Calculated properties

| formula | symmetry | method | atomic volume [Å3/atom] |
|---|---|---|---|
| YbTe3O8 | #2 | DFT-r2SCAN | 13 |
| W2CuSrO8 | #2 | DFT-r2SCAN | 14 |